Calculated properties

compound	symmetry	case	functional	remark	isotropic part of the ¹³⁹La hyperfine tensor [MHz]	anisotropic ¹³⁹La hyperfine coupling constant b (A∥ = a + 2b) [MHz]
hexagonal La2O3	P-3m1	Hf on La's site next to N on O's site, charge +1, spin 1/2, on the O site with 6 La at a mean 2.73 Å, about C1 symmetry, nucleus: La with 6 O at 2.36 to 2.71 Å and 1 N at 2.75 Å, 2.75 Å from the atom with the most spin	PBEsol on HSE06 geometries	this charge is never the stable one; the isotropic part lacks core polarization	-10.4	1.94